Simulation summary

* BiAsTe₂S (space group P2/m): HSE06+D3(BJ) E_f -0.18 eV/atom
* Mn2SnS4 (space group Cmmm), +1.5% shear strain between [010] and [100]: DFT-PBEsol net spin moment 0.00 μB/atom
* CaGeTe2 (space group R-3m), at 4 GPa: DFT-PBEsol theoretical band-gap energy 1.32 eV
* AuCuSn (space group Imm2): DFT-r2SCAN cell volume per atom 19.3 Å^3/atom
* Sn₂In₂CdMg₃Sr₂ (space group C2): vdW-DF-cx (remark: doubtful: it includes the strain energy of another functional's geometry) E_f -0.43 eV/atom
* SrCaO4 (space group P2/c): DFT-PBEsol (remark: without LO-TO splitting) highest optical phonon frequency at Γ 886 cm⁻¹
* intermetallic TaCu₂Zn₃ (space group P4/mmm): DFT-HSE06 theoretical band-gap energy 0.00 eV
* Ga4AsBi3 (space group P-43m): DFT-HSE06 (remark: without LO-TO splitting) highest optical phonon frequency at Γ 217 cm⁻¹